Ba$_{2}$LaAsO$_{6}$ (#12) by PBEsol+D3 => heat of formation -2.8 eV atom⁻¹
Be$_{2}$Zn$_{3}$Se$_{3}$TeS (#8) by rev-vdW-DF2 (remark: doubtful: it includes the strain energy of another functional's geometry) => heat of formation -0.7 eV atom⁻¹
alpha-ThSi2-type lanthanum disilicide by PBEsol => heat of formation -0.7 eV atom⁻¹ [observed: formation enthalpy = -44.4 kcal/mol (298 K)]
ZnSnN$_{2}$ (zinc tin nitride) (#160) by PET-MAD-S 1.6 (machine-learned potential) => heat of formation 0.0 eV atom⁻¹
Au2Al2SeS3 (C2) by r2SCAN+D4 (remark: doubtful: it includes the strain energy of another functional's geometry) => heat of formation -0.7 eV atom⁻¹
ordered Ca$_{2}$Si$_{0.5}$Ge$_{0.5}$O$_{4}$ (#22) by MACE-MPA-0 (machine-learned potential) => heat of formation -3.0 eV atom⁻¹
ordered In$_{0.8}$Al$_{0.2}$As (#160) by AM05 => heat of formation -0.2 eV atom⁻¹
Nb3Al5 (Fmm2) by r2SCAN => heat of formation -0.2 eV atom⁻¹
HfSi$_{5}$C$_{4}$Ge$_{2}$ (#156) by PBEsol => heat of formation 0.1 eV atom⁻¹
SrNiGeZn$_{2}$ (#63) by PBEsol => heat of formation -0.3 eV atom⁻¹
NbW$_{2}$TiC$_{4}$ (#35) by HSE06 => heat of formation -0.1 eV atom⁻¹
stannite BeCu2SnSe4 (I-42m) by WC (remark: doubtful: it includes the strain energy of another functional's geometry) => heat of formation -0.4 eV atom⁻¹
Cs$_{2}$SrPbCl$_{6}$ (#225) by HSE06 => heat of formation -2.0 eV atom⁻¹
TiCu3 (P4/mmm) by PET-OMat-S (machine-learned potential) => heat of formation 0.1 eV atom⁻¹
ordered Sc$_{0.25}$In$_{0.25}$Ga$_{0.5}$N (#82) by optB88-vdW => heat of formation -0.8 eV atom⁻¹
ordered LaYTe$_{0.5}$Se$_{1.5}$At$_{2}$ (#8) by PET-MAD-S 1.6+D3(BJ) (machine-learned potential) => heat of formation -1.8 eV atom⁻¹